First-principles data

Within hybrid DFT (HSE06), a vanadium-on-aluminum substitution in corundum (Al₂O₃) (charge -1, spin 3/2, about C3 symmetry, nucleus: Al with 6 O at 1.81 to 1.98 Å, 3.52 Å from the atom with the most spin, mean of 3 alike) (remark: the isotropic part lacks core polarization) is found to have a smallest-magnitude principal component of A(²⁷Al) of 2.67 MHz, an intermediate-magnitude principal value of the ²⁷Al hyperfine tensor of 2.74 MHz and a largest-magnitude principal value of the ²⁷Al hyperfine tensor of 4.35 MHz.
Within hybrid DFT (HSE06), the B_Al–Li_Al complex in AlN (charge 0, spin 1, about C1 symmetry, nucleus: Al with 4 N at 1.87 to 1.91 Å, 3.03 Å from the atom with the most spin) (remark: the isotropic part lacks core polarization) is found to have a smallest-magnitude principal component of A(²⁷Al) of -13.0 MHz, an intermediate-magnitude principal value of the ²⁷Al hyperfine tensor of -14.5 MHz and a largest-magnitude principal value of the ²⁷Al hyperfine tensor of -14.8 MHz.